Formula  Case  Method  Remark  Surface energy [J/m2]
WC-type tantalum(III) nitride (112̄0) surface  thickness t = 13.2 Å  LDA  doubtful: it includes the strain energy of another functional's geometry  3.63